Calculated properties

## Ni3Si (No. 221), silicon-site copper (Cu_Si)
r²SCAN results
net Bader charge of copper: 0.04 e
Cu site moment, m(Cu): 0.04 μB
relaxation volume ΔV_rel: 1.6 Å3
nearest Cu–Ni separation: 2.48 Å

## adsorbate-free Cu (111) facet, surface Cu atom (bonded to 9 Cu, and to Mo of the adsorbate; 0.1 Å below the adsorbate-free surface's top heavy atom; Cu-Cu 2.42 to 2.58 Å, Cu-adsorbate Mo 2.39 Å) beside the adsorbed product of the step MoO2Cl2 → MoOCl2* + O*, areal coverage of 1.14 per square nanometer
r²SCAN on r²SCAN+rVV10 geometries results
remark: not fully relaxed in its magnetic state; the product may have lower forms
Bader charge on Cu in the ground state: -0.21 e
QTAIM charge of Cu in the presence of the core hole, including the hole's charge: 0.29 e